At the r²SCAN+U level, CuFeV4O12 (C2) shows an average self-force constant of Cu of 72 N/m, an average self-force constant of Fe of 194 N/m, an average self-force constant of V of 712 N/m and an average self-force constant of O of 235 N/m.
According to r²SCAN+rVV10, Ga2AlAsTe3 (Cm, no. 8) has an average self-force constant of Ga of 132 N/m, an average self-force constant of Al of 140 N/m, an average self-force constant of As of 161 N/m and an average self-force constant of Te of 112 N/m.
According to r2SCAN, ZrFeIrAl (F-43m, no. 216) has an average self-force constant of Zr of 280 N/m, an average self-force constant of Fe of 154 N/m, an average self-force constant of Ir of 239 N/m and an average self-force constant of Al of 139 N/m.
At the r2SCAN level, Cd2V2O7 (C2/m, no. 12) shows an average self-force constant of Cd of 128 N/m, an average self-force constant of V of 755 N/m and an average self-force constant of O of 234 N/m.
According to r2SCAN, KCuPO4 (Cmce) has an average self-force constant of K of 37 N/m, an average self-force constant of Cu of 238 N/m, an average self-force constant of P of 965 N/m and an average self-force constant of O of 331 N/m.
At the r2SCAN level, Sc2CoSi2 (C2/m) shows an average self-force constant of Sc of 125 N/m, an average self-force constant of Co of 160 N/m and an average self-force constant of Si of 169 N/m.
At the r2SCAN level, BaBiMgF7 (P21/c, no. 14) shows an average self-force constant of Ba of 89 N/m, an average self-force constant of Bi of 231 N/m, an average self-force constant of Mg of 197 N/m and an average self-force constant of F of 88 N/m.
At the r2SCAN level, K2Be(C2O4)2 (Pnma, no. 62) shows an average self-force constant of K of 40 N/m, an average self-force constant of Be of 302 N/m, an average self-force constant of C of 881 N/m and an average self-force constant of O of 440 N/m.
At the r2SCAN level, double perovskite NaGdMgWO6 shows an average self-force constant of Na of 51 N/m, an average self-force constant of Gd of 217 N/m, an average self-force constant of Mg of 167 N/m, an average self-force constant of W of 704 N/m and an average self-force constant of O of 225 N/m.
At the r2SCAN level, Cs2HfGe3O9 (P63/m) shows an average self-force constant of Cs of 35 N/m, an average self-force constant of Hf of 373 N/m, an average self-force constant of Ge of 596 N/m and an average self-force constant of O of 262 N/m.
According to r2SCAN, HfTeO5 (C2/c, no. 15) has an average self-force constant of Hf of 355 N/m, an average self-force constant of Te of 783 N/m and an average self-force constant of O of 260 N/m.
According to r2SCAN, ZnSe2O5 (Pbcn, no. 60) has an average self-force constant of Zn of 120 N/m, an average self-force constant of Se of 502 N/m and an average self-force constant of O of 220 N/m.